Simulation summary

formula  system  theory  remark  result
parallel bilayer of GaSe-type AlS on H-MoTe2 in AbA CaaC stacking  sites lettered from the bottom, anions in capitals, strained to a common lattice  LDA  not checked against measurements  energy relative to AbA BccB stacking 11.89 meV per unit cell; vertical distance between the nearest atomic planes of adjacent layers 3.296 Å; out-of-plane potential difference (top minus bottom, in vacuum) 40.4 mV; rigid-layer shear mode frequency 16.5 cm^-1; interlayer breathing mode of rigid layers 31.2 cm^-1
oxygen interstitial in low-density a-InGaZnO4 with a density of 5.53 g cm⁻³  at a site where it rests at charge 0 as a peroxide ion, with O bonded to Ga at 1.86 Å, and O bonded to Zn at 2.12 Å, Zn at 2.14 Å, In at 2.22 Å  DD-PBE0  a learned potential made the glass; not checked against measurements, and a related check on crystals missed; one site in one model  E_CBM - E(2-/0) 1.13 eV; E(2-/0) - E_VBM 2.60 eV
hydroxylated m-HfO2(-111) with terminal and bridging OH coverages of 2.3 and 2.3 nm⁻²  C atom (in C12H27HfO3; bonded to O and 3 C; one of 3 alike) of the adsorbed product of the step O-H* + Hf(OtBu)4 → O-Hf(OtBu)3* + tBuOH, coverage 0.76 per nm²  r2SCAN on r2SCAN+rVV10 geometries  the product may have lower forms  net Bader charge of the carbon atom in the ground state 0.52 e; Bader charge on C in the core-hole state, including the charge of the hole -0.57 e; Bader electrons gained by the adsorbate upon core-hole creation (overestimates the charge transfer) 0.15; range of initial-state C 1s core-level shifts among like atoms (max − min) 0.19 eV
initially bare Pd(110), after adsorbing 1.2 Cl per nm²  reaction 1/2 Cl2(g) → Cl(surface), 0.86 nm² cell  r2SCAN+rVV10  this method missed its lab check; its electronic state is in doubt; r2SCAN+rVV10's magnetism here may be an artefact  mean energy change of the reaction on going from zero to this coverage -2.21 eV